First-principles data

At the HSEsol level, a (100) slab of tetragonal Ta8Ti (space group I4/mmm) (14.7 Å film) (remark: doubtful: it includes the strain energy of another functional's geometry) shows a surface energy of 2.75 J/m².
At the PET-MAD-S 1.6 (machine-learned potential) level, the (010) surface of Ta5Pd (space group Cmmm) (6.7 Å film) shows a surface energy of 2.98 J/m².
At the SevenNet-0 (machine-learned potential) level, a (100) slab of orthorhombic PtSnO4 (space group Cmmm) (9.8 Å film) shows a surface energy of 0.88 J/m².
According to r2SCAN+D3(BJ)-ATM, a (110) slab of cubic GaRhVTi (space group F-43m) (4.3 Å film) has a surface energy of 2.35 J/m².
According to r2SCAN+SOC, a (101) slab of tetragonal Pt4RhTa5 (space group P4/mmm) (11.1 Å film) (remark: doubtful: it includes the strain energy of another functional's geometry) has a surface energy of 2.90 J/m².
According to r²SCAN, the (110) surface of Ta2VW3 (space group P4/mmm) (6.7 Å film) has a surface energy of 3.14 J/m².
According to GGA-PBEsol, a (110) slab of tetragonal ZnAg2Ca3 (space group P4/mmm) (7.7 Å film) has a surface energy of 0.71 J/m².
According to GGA-PBEsol, a (010) slab of monoclinic AlGa5N3Sb3 (space group Cm) (11.1 Å film) has a surface energy of 0.37 J/m².
According to HSE, the (110) surface of WIr (space group P4/mmm) (5.8 Å film) (remark: doubtful: it includes the strain energy of another functional's geometry) has a surface energy of 3.98 J/m².
At the HISS+SOC level, the (11-20) surface of TaNb2VC2 (space group P3m1) (7.7 Å film) (remark: doubtful: it includes the strain energy of another functional's geometry) shows a surface energy of 3.56 J/m².
At the r²SCAN level, a (10-11) slab of rhombohedral In8AuPd6 (space group R-3) (12.5 Å film) shows a surface energy of 1.08 J/m².
According to r2SCAN+D3(BJ)+SOC, a (10-10) slab of hexagonal Pd3Ti3Ge2Si (space group P-62m) (5.7 Å film) (remark: doubtful: it includes the strain energy of another functional's geometry) has a surface energy of 2.45 J/m².
At the r²SCAN level, a (11-20) slab of hexagonal ZnAgHf (space group P-6m2) (4.5 Å film) shows a surface energy of 1.43 J/m².
At the GGA-PBEsol level, the (11-20) surface of Cr2AlC (space group R3m) (7.0 Å film) shows a surface energy of 2.92 J/m².
According to HISS, a (001) slab of monoclinic ZrCu2S3 (space group C2/m) (12.8 Å film) (remark: doubtful: it includes the strain energy of another functional's geometry) has a surface energy of 0.36 J/m².
At the HSEsol level, a (010) slab of orthorhombic WHfMn2O8 (space group Cmmm) (3.5 Å film) (remark: not the ground state; doubtful: it includes the strain energy of another functional's geometry) shows a surface energy of 0.50 J/m².
According to EAM (force field), a (100) slab of tetragonal AuPd2Zr (space group I4/mmm) (6.0 Å film) has a surface energy of 1.45 J/m².
According to CHGNet 0.3.0 (machine-learned potential), a (11-20) slab of rhombohedral MnSc2MgO6 (space group R-3) (5.3 Å film) has a surface energy of 0.91 J/m².
According to GGA-PBEsol, a (11-20) slab of trigonal Al2AsSb (space group P3m1) (8.3 Å film) has a surface energy of 0.56 J/m².
According to HSE12s, a (110) slab of tetragonal BiAu2Mg (space group P4/mmm) (4.8 Å film) (remark: doubtful: it includes the strain energy of another functional's geometry) has a surface energy of 0.58 J/m².
According to HSE03, a (110) slab of cubic Zn2AgSc (space group F-43m) (11.3 Å film) (remark: doubtful: it includes the strain energy of another functional's geometry) has a surface energy of 1.16 J/m².
At the r²SCAN level, a (10-10) slab of trigonal YBa2S3 (space group P-3m1) (14.4 Å film) shows a surface energy of 0.74 J/m².
At the GGA-PBEsol level, a (100) slab of orthorhombic ZnHg3CdTe5 (space group Imm2) (9.1 Å film) shows a surface energy of 0.21 J/m².
At the HSE level, the (11-20) surface of PdAuIn (space group R-3m) (6.6 Å film) (remark: doubtful: it includes the strain energy of another functional's geometry) shows a surface energy of 0.78 J/m².
According to DFT-LDA, a (100) slab of monoclinic Co7V3 (space group C2/m) (18.6 Å film) (remark: doubtful: it includes the strain energy of another functional's geometry) has a surface energy of 3.17 J/m².
According to HSE, a (101) slab of tetragonal PtFeTa4 (space group P4/mcc) (5.9 Å film) (remark: doubtful: it includes the strain energy of another functional's geometry) has a surface energy of 2.84 J/m².
At the r²SCAN level, a (010) slab of monoclinic InCu2SeS2 (space group Cc) (5.8 Å film) shows a surface energy of 0.60 J/m².
According to r²SCAN, a (100) slab of orthorhombic Ag4SrGe2 (space group Cmmm) (11.0 Å film) has a surface energy of 1.00 J/m².
At the PET-OMat-S (machine-learned potential) level, a (10-10) slab of hexagonal GaCo3Sc2 (space group P63/mmc) (12.9 Å film) shows a surface energy of 1.76 J/m².
According to DFT-LDA, a (100) slab of tetragonal YOCl (space group P4/nmm) (5.8 Å film) (remark: doubtful: it includes the strain energy of another functional's geometry) has a surface energy of 1.12 J/m².
At the GGA-PBEsol level, the (101) surface of Hf3Si2 (space group P4/mbm) (8.0 Å film) shows a surface energy of 2.56 J/m².
According to r²SCAN, a (010) slab of monoclinic In3PSb2 (space group Cm) (6.7 Å film) has a surface energy of 0.53 J/m².